## NbCuO3F (P-1, triclinic)
r²SCAN results
nearest-neighbour Nb–O distance: 1.77 Å
nearest-neighbour Cu–O distance: 1.86 Å
nearest-neighbour Cu–F distance: 1.97 Å

## CdCu2GeTeSe3 (Cm, monoclinic), Sb at the Ge position
r²SCAN+rVV10 with HSE06 band edges results
emission FWHM at 300 K for hole capture in charge state 0: 0.23 eV